Simulation summary

bare Cu(111), ordered monolayer of the alkyne C6H10 (R-C≡CH → RCC* + ½ H2, R = butyl) by rev-vdW-DF2 (remark: this kind of calculation missed its lab check) => coverage Γ of lowest E per molecule (tested at 3.64, 4.55 and 5.21) 3.64 molecules/nm²
(2×1)-reconstructed Si(100) carrying one H on every dimer atom, etch step (*Si)2(*SiH)GeH + HCl(g) → (*Si)2GeHCl + *SiH2 (HCl breaking the Ge-Si dimer bond; Ge in place of the reacting Si atom), 1.18 nm² surface cell by rev-vdW-DF2//r2SCAN+rVV10 (remark: not checked against measurements) => adsorption energy before reaction (negative if bound) -0.14 eV, ΔE$_{rxn}$ (separated reactants → product) -0.58 eV
hydroxylated α-Al$_2$O$_3$(0001) with 15.3 bridging OH/nm², reaction O-H* + HfCl4 → O-HfCl3* + HCl (first ligand exchange), 1.37 nm² surface cell by r2SCAN+rVV10 => ZPE shift of the forward reaction barrier, from the adsorbed state -0.15 eV, difference in zero-point energy between the transition state and the separated reactants -0.12 eV, zero-point vibrational contribution to ΔE$_{ads}$ in the pre-reaction state 0.03 eV
bare MgO(100) slab, etch step Cl2(g) → Cl (on 1 Mg) + Cl (on 1 O) (Cl2 breaking its Cl-Cl bond), 1.41 nm² surface cell by HSE06-D3(BJ)//r2SCAN+rVV10 (remark: not checked against measurements) => reactant adsorption energy (negative if bound) -0.64 eV, ΔE (separated reactants → product) -0.12 eV
gaseous SnMe4⁺, doublet, cation of: tetramethyltin by ωB97X-D3(BJ) => Hirshfeld atomic charge of Sn 0.68 e, least positive q$_{Hirshfeld}$ on one Me ligand 0.01 e, most positive sum of stockholder (Hirshfeld) atomic charges over one methyl ligand 0.28 e, Hirshfeld spin density on Sn 0.16, Hirshfeld spin population per methyl ligand (minimum value) 0.03, highest Hirshfeld-integrated spin density on a single methyl ligand 0.75
gas-phase bond fission of CoO(OH)$_2$ yielding Co(OH)$_2$ + O by r2SCAN-D4//ωB97X-D3(BJ) (remark: not checked against measurements) => dissociation energy at 0 K 3.47 eV
the gas-phase dissociative electron attachment e⁻ + Ti(C5Me5)(OMe) → Ti(C5Me5)⁻ + OCH3 by ωB97M-V//ωB97X-D3(BJ) (remark: not checked against measurements; a ground state's spin is unsure) => thermochemical reaction threshold ΔE(0 K) 4.42 eV
polar orthorhombic (Pca21) Hf0.5Zr0.5O2 with Ti on 6.25% of the cation sites, (001) film at -1% biaxial strain, one quasi-random Hf15Zr15Ti2O64 cell by r2SCAN+rVV10 => effective number of nearest neighbors of Ti 6.2, average bond length of Ti 2.022 Å, effective number of nearest neighbors of Hf 6.8, average bond length of Hf 2.123 Å, effective number of nearest neighbors of Zr 6.8, average bond length of Zr 2.135 Å
single Ir atom on freestanding pristine monolayer MoSe$_2$ in the 1H phase, TS for passing through the sheet by r2SCAN+rVV10 => deformation energy, E$_{def}$, of the 2D sheet 5.53 eV
the reaction SiH2* → SiH* + H* on Ru/Si-terminated CsCl-type RuSi(110) by rev-vdW-DF2 (remark: this method missed its lab check) => transition-state energy relative to the adsorbed reactant 0.44 eV
amorphous SiO2 with one OH group to six Si (modelled as Si36O75H6), one CO2 molecule, at one cell's bottleneck, centred 0.7 Å from the nearest atom of the undisturbed glass, closest contact O to H 1.97 Å, at the transition state by r2SCAN+rVV10 (remark: the glass is a bond-switching model; a lower path may be missing) => net AIM charge on the molecule -0.01 e, greatest distance between bonded atoms of the molecule 1.168 Å, max. glass-atom displacement 2.17 Å, strain energy of the glass network 0.85 eV
cubic TaC, Ti at the Ta position ($\mathrm{Ti_{Ta}}$) by r2SCAN (remark: not checked against measurements) => Ω$_{rel}$ -1.7 Å3, slope of the defect formation energy versus biaxial strain in the (001) plane (tensile positive) 58 meV/%, ∂E$_{form}$/∂ε for [100] uniaxial loading with free lateral relaxation, tensile strain positive 25 meV/%